DFT results

With one-shot HSE06 on r2SCAN+rVV10 orbitals and geometries, we obtain for a freestanding (-111)-oriented monoclinic Hf0.5Zr0.5O2 (P21/c) thin film with a thickness of 6 cation layers (Hf and Zr in alternate planes, with 2 H2O taken up on each face, doped with 1 Ti for Hf per 44 Å² cell, dopants in the second cation layer at the face with the higher vacuum level before doping) (remark: not checked against measurements) a solution energy (taking up rutile TiO2 and giving off monoclinic HfO2) of 0.416 eV per Ti.